Computed values

HfS2 (P-3m1) with P on 1.04% of the S sites (3.1×10²⁰ cm⁻³), bulk layered crystal, periodic array of neutral dopants, at the undoped r2SCAN+rVV10 lattice, no spin-orbit coupling | TASK on r²SCAN+rVV10 geometries (remark: not checked against measurements) | P contribution to the conduction band minimum 0.1 % | spin splitting at the bottom of the conduction band (E_minority − E_majority) 0.004 eV